Simulation summary

Sn on Ga's site with added H near the interface of amorphous SiO2 on β-Ga2O3(-201), β-Ga2O3, d = 2.6 Å from interface 1 by r2SCAN (remark: one site in one model; not checked against measurements) => binding energy (positive if bound) relative to interstitial H 5.2 Å into the β-Ga2O3 (Fermi level at the VBM of β-Ga2O3) -0.36 eV, binding energy (positive if bound) relative to interstitial H 5.2 Å into the β-Ga2O3 (Fermi level at mid-gap of β-Ga2O3) -0.36 eV